Calculated properties

Formula	System	Functional	eQV_zz/h at the ⁷⁵As nucleus [MHz]	Voronoi spin population of the atom [electrons]
zinc-blende gallium(III) arsenide	N in an interstitial position, charge 0, spin 1/2, about C2v symmetry, nucleus: As with 4 Ga at 2.47 to 2.56 Å, 3.88 Å from the atom with the most spin, mean of 2 alike	r2SCAN on HSE06 geometries	8.98	0.008